Simulation summary

- rhombohedral CaNiO3(11-20) [No. 167], film thickness 8.0 Å: r2SCAN+rVV10 (remark: doubtful: it includes the strain energy of another functional's geometry) surface energy 1.41 J/m²
- triclinic W2Mo13 [No. 2], v_W[0], cell size N_atoms = 30: HSE06 density of states within about 0.4 eV of the Fermi level 0.484 states/eV per atom
- monoclinic La3Co2Ga3(0 1 0) [No. 12], film thickness 6.5 Å: HSE06 theoretical band gap 0.00 eV
- tetragonal Fe2TlS2 [No. 139], Co_Fe, substitution level 1/10: PBEsol substitution energy 0.21 eV
- hexagonal Sc5Te3 [No. 193]: HSE06 bulk modulus 76 GPa
- IrRhZnSn [F-43m]: r2SCAN+SOC density of states within about 0.2 eV of the Fermi level 0.507 states/eV per atom, mean Fermi velocity 3.948 10⁵ m/s
- monoclinic TiTaO4(0 0 1) [No. 13], film thickness 5.0 Å: r2SCAN+SOC surface energy 1.28 J/m²
- rhombohedral SrPdNiZn [No. 160], Zn_Pd[0], 32-atom simulation cell, with respect to the elemental phases: r2SCAN+rVV10 defect formation energy 0.51 eV
- anatase (titanium dioxide), Bi_Ti, substitution level 1/10: HSE06 theoretical widest gap near the Fermi level 1.884 eV, theoretical gap between filled and empty levels 0.900 eV, net spin moment of the cell 1 μB, largest spin moment on one atom 0.167 μB [measured: undoped TiO2 (anatase, I41/amd): band gap = 3.2 eV (bulk value)]
- rhombohedral hafnium diselenide [No. 166], 2D sheet, 1-layer slab: HSE06+D3 electron affinity 4.80 eV
- orthorhombic ordered Cd0.2Hg0.4Zn0.4Se(1 0 0) [No. 44], film thickness 6.2 Å: SG4 electron affinity 4.19 eV
- SrCuSn2, (001) film, about 9 Å thick, with Ge for the outermost Sn: r2SCAN work function 3.84 eV
- zinc-blende indium nitride, P_N, substitution level 1/16: r2SCAN substitution energy 0.43 eV
- NaAuI3 [C2/m]: r2SCAN energy of formation -0.76 eV per atom
- 1T-vanadium disulfide, Sn_S, substitution level 1/18: r2SCAN+D3(BJ) lattice constant a 3.336 Å, lattice constant c 5.654 Å, mean distance from the doped site to its 3 nearest neighbours 2.715 Å, change in volume per atom 4.652 %
- triclinic CaCuW2O8 [No. 2], H_i[0], cell size N_atoms = 36: r2SCAN (remark: doubtful) net spin moment of the cell 2 μB, largest spin moment on one atom 0.597 μB
- tetragonal Fe4CoPd2Ni [No. 123], N_i[0], cell size N_atoms = 32: r2SCAN density of states within about 0.4 eV of the Fermi level 0.643 states/eV per atom, spin polarisation near the Fermi level -61.39 %, net spin moment of the cell 61.07 μB, largest spin moment on one atom 3.182 μB
- Mg5Zn3O8 [I4/mmm]: PBEsol+SOC theoretical widest gap near the Fermi level 1.966 eV, theoretical gap between filled and empty levels 1.966 eV
- tetragonal CuNiAl4Ru4 [No. 83]: r2SCAN density of states within about 0.4 eV of the Fermi level 0.682 states/eV per atom, energy of mixing from CuAl2Ru2 and NiAl2Ru2 in the P4/m structure 1.921 meV/atom
- monoclinic Nb5C2(1 1 0) [No. 15], film thickness 10.0 Å: TASK work function 3.27 eV
- hexagonal TaCrAlC(10-10) [No. 186], film thickness 5.1 Å: r2SCAN (remark: doubtful: differences from other cells or methods may come from unequal k-meshes, smearings or other settings) largest spin moment on one atom 2.595 μB
- monoclinic Au8Al(1 0 0) [No. 12], film thickness 17.6 Å: HISS theoretical band gap 0.00 eV
- tetragonal LuGe2TaO8 [No. 82]: HSE06 theoretical widest gap near the Fermi level 5.179 eV, theoretical gap between filled and empty levels 5.179 eV
- 2H-BaNiO3 [P63/mmc], Be substituting for Ni, 1 in 6: HSE06 (remark: doubtful) theoretical widest gap near the Fermi level 1.839 eV